Calculated properties

PBEsol run on Fe6Co [R-3m], at 1.5 GPa finished: a-axis lattice constant = 3.948 Å, lattice parameter c = 16.94 Å, theoretical density = 8.586 g/cm^3, average nearest-neighbor distance = 2.413 Å
GAM run on MgHf2B6 [P6/mmm, No. 191], with the lattice vectors of MgTi2B6 finished: computed VBM–CBM gap = 0.00 eV
PET-OMat-S (machine-learned potential) run on Ga2Sb2NP3 [P3m1, No. 156] (remark: without LO-TO splitting) finished: highest-frequency Γ mode without LO–TO splitting = 480 cm-1
SCAN+rVV10 run on Sc3GeN2 [P63/mmc, No. 194] finished: electronic density of states near the Fermi level (within about 0.4 eV) = 0.197 states/eV per atom
r2SCAN run on AgSe [I4/m, No. 87], uniaxial [001] strain of +2.4%, laterally clamped finished: average nearest-neighbor distance = 2.548 Å, shortest Ag–neighbor distance in the first coordination shell = 2.548 Å, largest Ag–ligand distance in the first coordination shell = 2.720 Å
PET-OMat-S (machine-learned potential) run on CoFeAs [F-43m] (remark: doubtful: the cell is unstable against strain in DFT) finished: aggregate compressional wave velocity VP = 5.160 km/s, polycrystalline shear wave velocity = 2.521 km/s, Debye characteristic temperature from elastic data = 355.3 K
SevenNet-0 (machine-learned potential) run on Ca3SnO5 [I4/mcm, No. 140] finished: lowest zone-centre optic mode frequency (negative when imaginary) = -166.3 cm-1
PBE0 run on ordered Mg0.5Cd0.5SiAs2 [Aem2, No. 39] (remark: doubtful: it includes the strain energy of another functional's geometry) finished: ΔE vs. I-4 order = 55.13 meV/atom
rev-vdW-DF2 run on Cu2MoI6 [R-3, No. 148] finished: computed VBM–CBM gap = 0.00 eV
PET-OMat-S (machine-learned potential) run on RuPtCoAl3 [P4mm], +1.5% biaxial strain in the (001) plane finished: total energy per atom referenced to zero strain = 5.969 meV/atom, average of the two in-plane principal stresses (tension taken as positive) = 4.726 GPa
PET-MAD-S 1.6 (machine-learned potential) run on SnHg4Se2Te3 [R3m] finished: lowest zone-centre optic mode frequency (negative when imaginary) = -50.50 cm-1
MACE-MPA-0 (machine-learned potential) run on pyrochlore Pb2Ta2O7 [Fd-3m] finished: polycrystalline shear modulus in the Voigt-Reuss-Hill approximation = 77.99 GPa, aggregate Young's modulus Y (VRH) = 202.9 GPa, single-crystal elastic constant C11 = 255.4 GPa, single-crystal elastic constant C12 = 126.9 GPa, single-crystal elastic constant C44 = 88.75 GPa, Poisson's ratio (Hill) = 0.301
r2SCAN run on CoNi4Cu3 [P2/m, No. 10], -1% isotropic strain within the (001) plane finished: magnetic moment per atom = 0.48 μB/atom
GFN1-xTB (tight binding) run on Pt8Zr [I4/mmm, No. 139] finished: volume = 18.0 A^3/atom
r2SCAN+D3(BJ) run on SO2Cl2 [Fdd2], at 1 GPa (remark: doubtful: it relaxed to a cell whose proportions differ from the given one's by over 8%) finished: orientationally averaged effective hole mass (harmonic average) = 4.341 m₀
PBEsol run on Cs2TlAlCl6 [Fm-3m], -1.5% biaxial strain in the (111) plane finished: computed VBM–CBM gap = 3.52 eV
r2SCAN+SOC run on Sn2SiC [R3m, No. 160] finished: volume = 19.7 A^3/atom
r2SCAN run on CaZnIn [C2/m, No. 12] finished: electronic density of states near the Fermi level (within about 0.2 eV) = 0.374 states/eV per atom
rVV10 run on ordered WReS1.5Te2.5 [P3m1, No. 156] finished: magnetic moment per atom = 0.03 μB/atom
PBEsol run on Mo4GaTe4Se4 [F-43m, No. 216], +0.75% isotropic strain within the (001) plane finished: electronic density of states near the Fermi level (within about 0.4 eV) = 0.598 states/eV per atom, total energy per atom referenced to zero strain = 0.375 meV/atom, average of the two in-plane principal stresses (tension taken as positive) = 0.625 GPa
PBEsol run on InSnAs [I4mm] finished: lowest zone-centre optic mode frequency (negative when imaginary) = 57.09 cm-1
r2SCAN run on Rb2MgMnF6 [P4/mmm, No. 123], +1.5% isotropic strain within the (001) plane (remark: not the ground state) finished: volume = 14.5 A^3/atom
HSE06 run on InPSTe2 [Imm2, No. 44], at a pressure of 2 GPa finished: computed VBM–CBM gap = 0.00 eV
HSE06 run on Cu5S [C2/m] (remark: doubtful: it relaxed to a cell whose proportions differ from the given one's by over 8%) finished: volume = 12.7 A^3/atom